Computed values

Calculations on Sc2Bi3Sb3S12 (space group R3) with SOGGA yield a formation energy of -0.67 eV/atom.
With SCAN, we obtain for WPd2 (space group I4/mmm) (remark: doubtful: it includes the strain energy of another functional's geometry) a formation energy of 0.11 eV/atom.
Calculations on BaCaMgTe3 (space group Cmcm) with LDA (remark: doubtful: it includes the strain energy of another functional's geometry) yield a formation energy of -1.41 eV/atom.
With r²SCAN, we obtain for In3TePS (space group P3m1) a formation energy of -0.36 eV/atom.
With vdW-DF3-opt2, we obtain for yttrium hafnium germanide (YHfGe) (space group P4/nmm) a formation energy of -0.71 eV/atom.
With HSE06, we obtain for Ba3OS2 (space group P-3m1) a formation energy of -2.32 eV/atom.
With OFR2, we obtain for the V-Pt-Ir compound V2Pt3Ir3 (space group P-6m2) (remark: doubtful: it includes the strain energy of another functional's geometry) a formation energy of -0.45 eV/atom.
With HSE06, we obtain for the Au-Pd-Cu-In compound Au2PdCuIn2 (space group C2) (remark: doubtful: it includes the strain energy of another functional's geometry) a formation energy of -0.26 eV/atom.
With PBEsol, we obtain for cesium cadmium arsenide (CsCdAs) (space group P4/nmm) a formation energy of -0.42 eV/atom.
Calculations on Sn3GeSe8 (space group C2) with PBEsol+D3(BJ) (remark: doubtful: it includes the strain energy of another functional's geometry) yield a formation energy of -0.21 eV/atom.
With SevenNet-l3i5 (machine-learned potential), we obtain for In2Ga2S5Se (space group C2) a formation energy of -0.46 eV/atom.
Calculations on Y2PdCdAl4 (space group Amm2) with LAK (remark: doubtful: it includes the strain energy of another functional's geometry) yield a formation energy of -0.51 eV/atom.